DFT results

With OFR2, we obtain for monoclinic Pt1 S1 Se3 Zr1 in Pm a direction-averaged hole mass mh (harmonic mean) of 0.529 m₀.
Calculations on Cd5Se4Te in R3m with DFT (r2SCAN) yield a direction-averaged hole mass mh (harmonic mean) of 0.280 m₀.
Calculations on monoclinic N6 P1 Sb1 Zn4 in Cm with TASK yield a direction-averaged hole mass mh (harmonic mean) of 0.852 m₀.
With vdW-DF2, we obtain for PbAg2Se2 in P-3m1 (remark: doubtful) a direction-averaged hole mass mh (harmonic mean) of 0.418 m₀.
Calculations on tetragonal La1 Nb1 O6 Sr2 in I4/m with DFT (r2SCAN) (remark: doubtful) yield a direction-averaged hole mass mh (harmonic mean) of 2.421 m₀.
Calculations on trigonal Al1 Cu2 O4 Sc1 in P-3m1 with rev-vdW-DF2 (remark: doubtful) yield a direction-averaged hole mass mh (harmonic mean) of 1.156 m₀.
Calculations on rhombohedral F1 Si1 Sr1 in R-3m with DFT-PBEsol yield a direction-averaged hole mass mh (harmonic mean) of 1.129 m₀, a G_Hill of 39.96 GPa, a Young's modulus E in the Hill approximation of 99.36 GPa, a Hill-averaged Poisson ratio of 0.243 and a longitudinal sound velocity vl (polycrystalline) of 5.566 km s⁻¹.
Calculations on CaHgO2 in P63/mmc with MS0 yield a direction-averaged hole mass mh (harmonic mean) of 1.307 m₀.
Calculations on Cd3HgS2Se2 in Pmm2 with r²SCAN+D4 yield a direction-averaged hole mass mh (harmonic mean) of 0.221 m₀.
Calculations on cubic Cl6 Cs2 K1 Rh1 in Fm-3m with DFT-PBEsol yield a direction-averaged hole mass mh (harmonic mean) of 3.566 m₀, a G_Hill of 10.17 GPa, a Young's modulus E in the Hill approximation of 26.32 GPa, an elastic constant C11 of 48.94 GPa and an elastic constant C12 of 7.54 GPa.
Calculations on orthorhombic Ag1 Cs1 Mg1 Te2 in Cmme with DFT (r2SCAN) (remark: doubtful) yield a direction-averaged hole mass mh (harmonic mean) of 0.817 m₀.
With AM05, we obtain for monoclinic I4 K1 Pb1 Tl1 in Cm (remark: doubtful) a direction-averaged hole mass mh (harmonic mean) of 0.682 m₀.